First-principles data

## ordered In₀.₈₇₅Ga₀.₁₂₅P₀.₇₅As₀.₂₅ (space group #6)
WC results
theoretical widest gap in the density of states around EF: 0.255 eV
theoretical E_LUMO − E_HOMO: 0.255 eV

## InMoNb₁₄ (space group #123), neutral hydrogen in an interstitial position (Hᵢ), 32-atom simulation cell
GGA-PBEsol results
electronic DOS in a window of about ±0.4 eV centered on the Fermi energy: 1.006 states/eV per atom

## As₄S₃SiY₈ (space group #166), neutral arsenic vacancy defect (Vac_As) (site 1 of 2), 32-atom simulation cell
SOGGA results
electronic DOS in a window of about ±0.4 eV centered on the Fermi energy: 0.305 states/eV per atom

## Mo₂NbSe₈V (space group #25)
r²SCAN results
remark: doubtful: it includes the strain energy of another functional's geometry
formation energy referenced to the Pmma phases of MoVSe₄ and MoNbSe₄: -3.482 meV/atom

## wurtzite manganese(II) telluride (112̄0) surface, 6.6 Å thick
HSE results
remark: not the ground state
maximum local spin moment: 4.547 μ_B

## Ge₂MoSi₄Ti₂, (001)-cut slab, ~13 Å thick, indexed on the ordered crystal's axes
HSE results
electronic DOS in a window of about ±0.2 eV centered on the Fermi energy: 0.500 states/eV per atom

## CuGa₂Sc (001) surface (space group #63), 9.5 Å thick
r²SCAN results
surface formation energy: 1.67 J m-2

## Al₉CoMoRu (space group #146), cobalt-site gold (Au_Co), site fraction 1/4
r²SCAN results
electronic DOS in a window of about ±0.4 eV centered on the Fermi energy: 0.242 states/eV per atom
degree of spin polarisation around EF: -19.22 %
total magnetic moment per cell: 3.892 μ_B
maximum local spin moment: 1.287 μ_B

## ordered W₀.₅Mo₀.₅Pt₂, (110)-cut slab, ca. 8 Å thick
GGA-PBEsol results
electronic DOS in a window of about ±0.2 eV centered on the Fermi energy: 0.893 states/eV per atom

## AlCo₂CuPt₄ (010) surface (space group #8), 4.1 Å thick
PET-OMat-S (machine-learned potential) results
surface formation energy: 1.81 J m-2

## Ga₄NP₃ (space group #156)
GGA-PBEsol results
formation enthalpy: -0.27 eV/atom

## AgCNO (space group #11), silver-site nickel (Ni_Ag), site fraction 1/8
DD-RSH-CAM results
theoretical E_LUMO − E_HOMO: 4.376 eV
total magnetic moment per cell: 1 μ_B
maximum local spin moment: 1.049 μ_B